Calculated properties

DFT (PBEsol) gives Nb7Co6 mu phase (-1% axial strain in the [1-100] direction) a volume of 13.7 Å³/atom.
DFT (PBEsol) gives Sc3GeN (Pm-3m) (P = 12 GPa) a volume of 14.8 Å³/atom.
WC predicts that Pt2CoAl3 (P4/mmm) has a density of states within about 0.2 eV of the Fermi level of 0.534 states/eV per atom.
PET-OMat-S (machine-learned potential) predicts that Sc3IrZn2 (P4/mmm) (remark: without LO-TO splitting) has a highest zone-center phonon of 273 cm-1.